Simulation summary

amorphous In-Ga-Zn-O (In:Ga:Zn = 1:3:2), Ga atom (bonded to 5 O; to 4 O without the defect; 2.76 Å from the defect) at interstitial H (charge -1; as H on metal; nearest metals Ga at 1.6 Å, Ga at 2.4 Å, Zn at 2.4 Å, Ga at 2.8 Å and Zn at 2.9 Å) by r2SCAN (remark: not checked against measurements; a learned potential made the glass; usually not the lowest form at this charge; includes a lasting rearrangement of the glass; without the cell's charged background, about 0.2 eV higher per unit of positive charge; with the core hole its sign may differ) => initial-state Ga 1s binding-energy shift (relative to its element's mean in the defect-free film) 0.11 eV, initial-state Ga 1s binding-energy shift (relative to the same atom without the defect) -0.02 eV
amorphous In-Ga-Zn-O (In:Ga:Zn = 2:1:1), Ga atom (bonded to 5 O; 3.41 Å from the defect) at interstitial H (charge -1; as H on metal; nearest metals In at 1.7 Å, In at 2.1 Å, Zn at 2.5 Å, In at 3.2 Å and In at 3.4 Å) by r2SCAN (remark: not checked against measurements; a learned potential made the glass; usually not the lowest form at this charge; includes a lasting rearrangement of the glass; without the cell's charged background, about 0.2 eV higher per unit of positive charge; with the core hole its sign may differ) => initial-state Ga 1s binding-energy shift (relative to its element's mean in the defect-free film) -0.01 eV, initial-state Ga 1s binding-energy shift (relative to the same atom without the defect) 0.05 eV
amorphous In-Ga-Zn-O (In:Ga:Zn = 1:2:1), Ga atom (bonded to 4 O; 3.29 Å from the defect) at an O vacancy holding two H (charge 0; as two H on metals; the missing O was bonded to 1 In, 2 Ga and 1 Zn; nearest metals Ga at 1.8 Å, Ga at 2.1 Å, In at 2.1 Å, Zn at 2.6 Å and Zn at 3.6 Å) by r2SCAN (remark: not checked against measurements; a learned potential made the glass; with the core hole its sign may differ) => initial-state Ga 1s binding-energy shift (relative to its element's mean in the defect-free film) -0.45 eV, initial-state Ga 1s binding-energy shift (relative to the same atom without the defect) -0.14 eV
amorphous In-Ga-Zn-O (In:Ga:Zn = 1:1:4), Ga atom (bonded to 4 O; 3.70 Å from the defect) at an O vacancy (charge +2; the missing O was bonded to 1 In, 1 Ga and 2 Zn; nearest metals Zn at 1.7 Å, Zn at 2.1 Å, Ga at 2.3 Å, In at 2.7 Å and Zn at 3.1 Å) by r2SCAN (remark: not checked against measurements; a learned potential made the glass; without the cell's charged background, about 0.2 eV higher per unit of positive charge; with the core hole its sign may differ) => initial-state Ga 1s binding-energy shift (relative to its element's mean in the defect-free film) -0.04 eV, initial-state Ga 1s binding-energy shift (relative to the same atom without the defect) 0.05 eV
amorphous In-Ga-Zn-O (In:Ga:Zn = 1:3:6), Ga atom (bonded to 4 O; 3.12 Å from the defect) at an O vacancy holding one H (charge +1; as H on metal; the missing O was bonded to 2 Ga and 1 Zn; nearest metals Ga at 1.8 Å, Zn at 2.3 Å, Ga at 2.3 Å, Zn at 3.1 Å and Ga at 3.1 Å) by r2SCAN (remark: not checked against measurements; a learned potential made the glass; without the cell's charged background, about 0.2 eV higher per unit of positive charge; with the core hole its sign may differ) => initial-state Ga 1s binding-energy shift (relative to its element's mean in the defect-free film) 0.56 eV, initial-state Ga 1s binding-energy shift (relative to the same atom without the defect) 0.05 eV
amorphous InGaZnO4 (a-InGaZnO4), Ga atom (bonded to 5 O; 3.59 Å from the defect) at an O vacancy holding one H (charge +1; as H on metal; the missing O was bonded to 1 In, 2 Ga and 1 Zn; nearest metals Zn at 2.0 Å, Ga at 2.2 Å, In at 2.3 Å, Zn at 3.3 Å and Ga at 3.4 Å) by r2SCAN (remark: not checked against measurements; a learned potential made the glass; includes a lasting rearrangement of the glass; without the cell's charged background, about 0.2 eV higher per unit of positive charge; with the core hole its sign may differ) => initial-state Ga 1s binding-energy shift (relative to its element's mean in the defect-free film) -0.07 eV, initial-state Ga 1s binding-energy shift (relative to the same atom without the defect) 0.02 eV
Ga-Zn-O in the amorphous phase (Ga:Zn at. ratio 5:1), Ga atom (bonded to 4 O; 3.66 Å from the defect) at an O vacancy (charge 0; the missing O was bonded to 3 Ga; nearest metals Ga at 1.6 Å, Ga at 1.6 Å, Ga at 2.3 Å, Ga at 3.3 Å and Ga at 3.7 Å) by r2SCAN (remark: not checked against measurements; a learned potential made the glass; with the core hole its sign may differ) => initial-state Ga 1s binding-energy shift (relative to its element's mean in the defect-free film) 0.37 eV, initial-state Ga 1s binding-energy shift (relative to the same atom without the defect) 0.07 eV
amorphous In-Ga-Zn oxide (In:Ga:Zn = 2:3:1), Ga atom (neighbours O at 1.81, 1.87 and 1.87 Å; H at 1.60 Å; nearest metal Zn at 3.04 Å; 1.6 Å from the defect) at an O vacancy holding two H (charge +2; as one H on metal and a hydroxyl; the missing O was bonded to 2 In, 1 Ga and 1 Zn; nearest metals Ga at 1.8 Å, In at 2.2 Å, Zn at 2.5 Å, In at 2.5 Å and In at 3.6 Å) by r2SCAN (remark: not checked against measurements; a learned potential made the glass; without the cell's charged background, about 0.2 eV higher per unit of positive charge; with the core hole its sign may differ) => initial-state Ga 1s binding-energy shift (relative to its element's mean in the defect-free film) 0.39 eV, initial-state Ga 1s binding-energy shift (relative to the same atom without the defect) 0.56 eV
amorphous In-Ga-Zn-O (In:Ga:Zn = 5:1:3), Ga atom (bonded to 4 O; 3.92 Å from the defect) at an O vacancy (charge +2; the missing O was bonded to 2 In and 1 Zn; nearest metals Zn at 2.0 Å, In at 2.4 Å, In at 2.5 Å, In at 3.4 Å and In at 3.5 Å) by r2SCAN (remark: not checked against measurements; a learned potential made the glass; without the cell's charged background, about 0.2 eV higher per unit of positive charge; with the core hole its sign may differ) => initial-state Ga 1s binding-energy shift (relative to its element's mean in the defect-free film) 0.12 eV, initial-state Ga 1s binding-energy shift (relative to the same atom without the defect) 0.03 eV
Ga-Zn-O in the amorphous phase (Ga:Zn at. ratio 2:1), Ga atom (bonded to 4 O; to 5 O without the defect; 2.34 Å from the defect) at an O vacancy holding two H (charge +2; as one H on metal and a hydroxyl; the missing O was bonded to 3 Ga; nearest metals Ga at 1.6 Å, Ga at 2.0 Å, Ga at 2.3 Å, Zn at 3.1 Å and Ga at 3.2 Å) by r2SCAN (remark: not checked against measurements; a learned potential made the glass; without the cell's charged background, about 0.2 eV higher per unit of positive charge; with the core hole its sign may differ) => initial-state Ga 1s binding-energy shift (relative to its element's mean in the defect-free film) 0.77 eV, initial-state Ga 1s binding-energy shift (relative to the same atom without the defect) 0.79 eV
In-Ga-O in the amorphous phase (In:Ga at. ratio 1:5), Ga atom (neighbours O at 1.83, 1.84 and 1.85 Å; H at 1.63 Å; nearest metal Ga at 2.75 Å; 1.63 Å from the defect) at an O vacancy holding one H (charge +1; as H on metal; the missing O was bonded to 3 Ga; nearest metals Ga at 1.8 Å, Ga at 1.8 Å, Ga at 2.2 Å, Ga at 3.5 Å and Ga at 3.9 Å) by r2SCAN (remark: not checked against measurements; a learned potential made the glass; without the cell's charged background, about 0.2 eV higher per unit of positive charge; with the core hole its sign may differ) => initial-state Ga 1s binding-energy shift (relative to its element's mean in the defect-free film) 0.49 eV, initial-state Ga 1s binding-energy shift (relative to the same atom without the defect) 0.75 eV
amorphous In-Ga-Zn-O (In:Ga:Zn = 10:1:1), Ga atom (bonded to 5 O; 3.67 Å from the defect) at interstitial H (charge -1; as H on metal; nearest metals Zn at 1.8 Å, In at 2.0 Å, In at 2.1 Å, Zn at 3.2 Å and In at 3.3 Å) by r2SCAN (remark: not checked against measurements; a learned potential made the glass; usually not the lowest form at this charge; without the cell's charged background, about 0.2 eV higher per unit of positive charge; with the core hole its sign may differ) => initial-state Ga 1s binding-energy shift (relative to its element's mean in the defect-free film) -0.01 eV, initial-state Ga 1s binding-energy shift (relative to the same atom without the defect) -0.03 eV